Calculated properties

r2SCAN+SOC run on La8Al2Ge [C2/m], (100) surface, 8.8 Å film (remark: doubtful: it includes the strain energy of another functional's geometry) finished: surface energy = 1.0 J/m2
r2SCAN-L run on YRh3B2 [P6/mmm], N substituting for B, 1 in 12 (remark: doubtful: it includes the strain energy of another functional's geometry) finished: substitution energy = 2.0 eV
MACE-MPA-0 (machine-learned potential) run on Sr2LuBiO6 [P21/c], (010) surface, 8.9 Å film finished: surface energy = 1.0 J/m2
r2SCAN+rVV10 run on γ-indium monoselenide, Re atom occupying an In lattice site (site 2 of 2), 1 out of 14 (remark: doubtful) finished: lattice constant c = 25.20 Å
PET-MAD-S 1.6 (machine-learned potential) run on lanthanum platinum borocarbide [I4/mmm, tetragonal], (100) surface, 9.6-Å-thick slab finished: surface energy = 1.8 J/m2
r2SCAN+D3(BJ) run on magnesium metasilicate post-perovskite, Hf atom occupying a Mg lattice site, 1 out of 12 finished: substitution energy = 4.2 eV
HSE06 run on CdHgSeTe [Pmc21], (110) surface, 7.7 Å film finished: calculated smallest direct gap = 1.720 eV
PBEsol run on Y7Pt2Se2 [Imm2, orthorhombic], (010) surface, 7.5-Å-thick slab finished: work function = 3.6 eV
HSE06 run on LuIrAl [P-62m, hexagonal], (10-10) surface, 17.9-Å-thick slab finished: work function = 3.2 eV
MACE-MPA-0 (machine-learned potential) run on LaNi2BiSb [P4/nmm, tetragonal] finished: formation energy = -0.6 eV/atom
PBEsol+DMFT run on Ti5C4O [R-3m], neutral C vacancy (site 1 of 2), 40-atom cell finished: largest lasting moment of a d shell in the paramagnet = 0.145 μB, largest instantaneous moment of a d shell = 1.539 μB
HSE06 run on Ni3GeSi2 [P2_1/m, monoclinic], neutral Ge-on-Ni antisite defect (next to 2 Ge, 4 Ni and 4 Si), 24-site supercell finished: density of states within about 0.4 eV of the Fermi level = 0.261 states/eV per atom